Calculated properties

According to r2SCAN molecular dynamics, one impact of a neutral 25 eV Xe atom on WSe2 in the monolayer limit (normal incidence, impact parameter 0.51 Å to a topmost Se and 1.48 Å to W at 1.7 Å below the top, T = 0 K) (remark: not checked against measurements; one trajectory, not a mean) has a kinetic energy of the scattered Xe of 1.96 eV, a reflected Xe energy as a percentage of its incident energy of 7.8 %, a Xe reflection angle (from the surface normal) of 20 deg and a Xe scattering angle on reflection (0 = undeflected) of 160 deg.